First-principles data

Q: What does HSE06 give for the titanium selenide Ti2Se (P63/mmc) (-2.4% (0001) biaxial strain)?
A: The lowest optical phonon frequency at Γ (imaginary shown as negative) is 105.3 cm⁻¹.

Q: What does HSE06 give for CdHgZn4Se6 (P3m1)?
A: The lowest optical phonon frequency at Γ (imaginary shown as negative) is 22.88 cm⁻¹.

Q: What does PBEsol give for stannite Cu2ZnSiTe4 (I-42m) (at 1.5 GPa)?
A: The lowest optical phonon frequency at Γ (imaginary shown as negative) is 49.49 cm⁻¹.

Q: What does r2SCAN give for the titanium zirconium vanadium germanide Ti2ZrVGe2 (P-4m2)?
A: The lowest optical phonon frequency at Γ (imaginary shown as negative) is 111.7 cm⁻¹.

Task: estimate the PBEsol result for intermetallic SrAg5Zn (I-4m2).
Answer: lowest optical phonon frequency at Γ (imaginary shown as negative) 52.15 cm⁻¹, phonon-limited in-plane resistivity ρ_ab at room temperature 11.88 μΩ-cm, phonon-limited resistivity along the c axis at room temperature 15.29 μΩ-cm, EPC constant λ 0.322 and electronic MFP λ_e (T = 300 K) 12.78 nm

Q: What does r2SCAN give for the zirconium tin oxide ZrSnO4 (I41md)?
A: The lowest optical phonon frequency at Γ (imaginary shown as negative) is 74.21 cm⁻¹.

Task: estimate the r2SCAN result for the cesium potassium cadmium arsenide CsKCd2As2 (P4mm).
Answer: lowest optical phonon frequency at Γ (imaginary shown as negative) 55.82 cm⁻¹, κ_l,avg (300 K) 1.519 W/(m K), lattice thermal conductivity perpendicular to the c axis at room temperature 1.996 W/(m K), lattice thermal conductivity κ_L along c at room temperature 0.564 W/(m K) and lattice thermal conductivity (κ_xx + κ_yy + κ_zz)/3 at room temperature with one isotope per element 1.522 W/(m K)

Q: What does r2SCAN give for RbMgCl3 (Pm-3m) (+1% biaxial strain in the (110) plane, other dimensions held)?
A: The lowest optical phonon frequency at Γ (imaginary shown as negative) is 67.76 cm⁻¹, the average high-frequency dielectric constant is 2.686 and the directionally averaged long-wavelength refractive index is 1.639.

Q: What does PET-OMat-S (machine-learned potential) give for the magnesium mercury zinc telluride MgHgZn2Te4 (I-4)?
A: The lowest optical phonon frequency at Γ (imaginary shown as negative) is 37.77 cm⁻¹, the κ_l,avg (300 K) is 2.413 W/(m K), the lattice thermal conductivity perpendicular to the c axis at room temperature is 2.611 W/(m K), the lattice thermal conductivity κ_L along c at room temperature is 2.017 W/(m K) and the lattice thermal conductivity (κ_xx + κ_yy + κ_zz)/3 at room temperature with one isotope per element is 2.445 W/(m K).

Task: estimate the SevenNet-0 (machine-learned potential) result for Al1 In4 P3 Sb2 (Imm2) (6 GPa).
Answer: lowest optical phonon frequency at Γ (imaginary shown as negative) 24.22 cm⁻¹

Q: What does HSE06 give for MgRhPtAu (Pmmm)?
A: The lowest optical phonon frequency at Γ (imaginary shown as negative) is 84.23 cm⁻¹.

Task: estimate the HSE06+D3(BJ) result for the tantalum selenide TaSe2 (R-3m) (under uniaxial strain of -0.75% in the [11-20] direction).
Answer: lowest optical phonon frequency at Γ (imaginary shown as negative) 161.0 cm⁻¹

Task: estimate the LDA result for PtCd2 (Fm-3m).
Answer: lowest optical phonon frequency at Γ (imaginary shown as negative) 142.8 cm⁻¹

Task: estimate the PBEsol result for CsRb2MnO4 (I-4) (on the lattice of CsRb2ReO4).
Answer: lowest optical phonon frequency at Γ (imaginary shown as negative) -106.6 cm⁻¹

Task: estimate the PET-OMat-S (machine-learned potential) result for As6 Ga4 In3 N1 (Cm).
Answer: lowest optical phonon frequency at Γ (imaginary shown as negative) 44.46 cm⁻¹

Q: What does PBEsol give for Cu1 K1 Na4 O2 Se1 (P4/mmm)?
A: The lowest optical phonon frequency at Γ (imaginary shown as negative) is 73.87 cm⁻¹, the average high-frequency dielectric constant is 3.644, the κ_l,avg (300 K) is 1.691 W/(m K), the lattice thermal conductivity perpendicular to the c axis at room temperature is 1.866 W/(m K), the lattice thermal conductivity κ_L along c at room temperature is 1.340 W/(m K) and the lattice thermal conductivity (κ_xx + κ_yy + κ_zz)/3 at room temperature with one isotope per element is 1.698 W/(m K).

Task: estimate the PET-OMAD-S (machine-learned potential) result for Ti10CdIn (C2/m) (-3% uniaxial strain along [100]) (remark: doubtful: it relaxed to a cell whose proportions differ from the given one's by over 8%).
Answer: lowest optical phonon frequency at Γ (imaginary shown as negative) 90.26 cm⁻¹

Task: estimate the SevenNet-0 (machine-learned potential) result for the strontium nickel phosphide Sr2NiP (Amm2).
Answer: lowest optical phonon frequency at Γ (imaginary shown as negative) 78.00 cm⁻¹

Task: estimate the PBEsol result for intermetallic Sc2HfCu (P4/mmm) (under uniaxial strain of -0.5% in the [001] direction).
Answer: lowest optical phonon frequency at Γ (imaginary shown as negative) 105.9 cm⁻¹

Task: estimate the MEAM (force field) result for intermetallic V5Pd (Cmmm) (uniaxially strained by -2.25% along [001], zero transverse strain) (remark: doubtful: it relaxed to a cell whose proportions differ from the given one's by over 8%).
Answer: lowest optical phonon frequency at Γ (imaginary shown as negative) 140.7 cm⁻¹

Task: estimate the MACE-MPA-0+D3(BJ) (machine-learned potential) result for C5 N4 (R3c) (0.5 GPa).
Answer: lowest optical phonon frequency at Γ (imaginary shown as negative) 66.06 cm⁻¹

Task: estimate the EDIP (force field) result for hexagonal diamond Si.
Answer: lowest optical phonon frequency at Γ (imaginary shown as negative) 187.4 cm⁻¹

Task: estimate the PBEsol result for Cd1 Se1 Sn4 Te4 (I4mm).
Answer: lowest optical phonon frequency at Γ (imaginary shown as negative) -41.27 cm⁻¹

Q: What does r2SCAN+D3(BJ) give for the hafnium zirconium titanium sulfide HfZrTiS6 (P3m1) (under uniaxial strain of -1.5% in the [11-20] direction)?
A: The lowest optical phonon frequency at Γ (imaginary shown as negative) is 23.21 cm⁻¹.